Computed values

According to DFT (r2SCAN), Al_Be in Li2BeSiTe4 [I-4, no. 82] (1 in 4) has an energy of substitution of 0.77 eV. At the PET-OMat-S (machine-learned potential) level, neutral Cu_Ag in YAgCuIn [F-43m, no. 216] (32-atom cell, from the pure elements) shows a formation enthalpy of 0.03 eV. At the hybrid DFT (HSE06) level, tantalum hemicarbide(10-10) [P-31m, no. 162] (7.8 Å film) shows a calculated electronic band gap of 0.00 eV. In experiments on bulk Ta2C (hexagonal L'3 type, P63/mmc), the band gap is 0 eV (a metal, no gap). At the DFT (PBEsol) level, a neutral Co-on-Fe antisite (next to 2 Co, 6 Fe, 2 Mn and 2 Pt) in MnFe3Co3Pt [P4mm] (32-atom cell, from the pure elements) (remark: not the ground state) shows a formation enthalpy of -0.11 eV. According to DFT (r2SCAN), neutral Vac_F (next to 1 V) in Na2NiVF7 [Imma, no. 74] (44-atom cell) (remark: not the ground state) has a cell spin magnetic moment of 17 μ_B and a highest spin magnetic moment among all atomic sites of 2.114 μ_B. According to vdW-DF2, Ta4AuC3 [P63/mmc, no. 194] (remark: doubtful: it includes the strain energy of another functional's geometry) has a ΔHf of -0.44 eV per atom. According to hybrid DFT (HSE06), ZnHfN2(110) [I-42d, no. 122] (5.0 Å film) has a surface energy γ of 1.72 J/m2. According to DFT (r2SCAN), Pt_Ti in TiPdGe [P31m, no. 157] (1 in 9) has a cell length a of 6.567 Å, a c-axis lattice parameter of 3.744 Å, an average nearest-neighbor distance at the 11-coordinate dopant site of 2.851 Å and a relative change in mean atomic volume of -0.063 %. According to DFT (LDA), ZrTe3 [P21/m] has a DOS within ~0.4 eV of EF of 0.329 states/eV per atom. According to HISS+SOC, a thin (101)-oriented layer of SrNi2Ga2 (about 12 Å thick (on the ordered crystal's own axes), with In for the outermost Ga) has an electron work function of 3.97 eV. According to DFT (PBEsol), a neutral Sc-on-Y antisite (site 3 of 3) in Y6ScAlN8 [R-3m] (48-atom cell, from the pure elements) has a formation enthalpy of -0.36 eV. According to DFT (LDA), a sheet of ScPS4 has an EA of 4.85 eV. At the OFR2 level, neutral V_Au (site 1 of 7) in Au14CuGe [Amm2, no. 38] (32-atom cell) shows a DOS within ~0.4 eV of EF of 0.337 states/eV per atom. At the HSEsol level, Y2AgSe(110) [Cmcm, no. 63] (3.9 Å film) shows an electron work function of 2.94 eV. At the SevenNet-0 (machine-learned potential) level, orthorhombic CaNbO3(100) (11.3 Å film) shows a surface energy γ of 0.92 J/m2. At the rMS-RPBEl level, Cs2IrCl4Br2(101) [I4/mmm, no. 139] (11.9 Å film) shows a DOS within ~0.2 eV of EF of 0.820 states/eV per atom, a spin polarisation of the electronic states near the Fermi level of -92.45 % and a highest spin magnetic moment among all atomic sites of 0.628 μ_B. According to DFT (r2SCAN), the (11-20) surface of InSn2Te3 [P-3m1] (4.4 Å film) has a surface energy γ of 0.19 J/m2. According to rMS-RPBEl, neutral C_N (site 2 of 2) in Hf7TiC6N2 [Cm, no. 8] (32-atom cell, from the pure elements) (remark: doubtful: it includes the strain energy of another functional's geometry) has a formation enthalpy of 1.46 eV. At the hybrid DFT (HSE06) level, a neutral O interstitial in VIr7 [Fm-3m] (32-atom cell) shows a DOS within ~0.4 eV of EF of 0.547 states/eV per atom. According to HISS+SOC, a nanosheet of SnPtS3Se [Cm, no. 8] (3 layers) has a calculated electronic band gap of 2.17 eV. At the r2SCAN+rVV10 level, MgPb2S3(100) [Immm, no. 71] (7.9 Å film) shows a calculated electronic band gap of 1.82 eV. According to DFT (PBEsol), SrYSe2F(100) [P4/nmm, no. 129] (4.1 Å film) has a surface energy γ of 0.53 J/m2. According to DFT (LDA), O_F (site 3 of 3) in Ge2ZrF8 [C2/m, no. 12] (1 in 32) (remark: doubtful: it includes the strain energy of another functional's geometry) has an energy of substitution of 2.03 eV. At the r2SCAN+rVV10 level, Ru5Rh(100) [C2/m, no. 12] (12.3 Å film) shows a surface energy γ of 3.71 J/m2.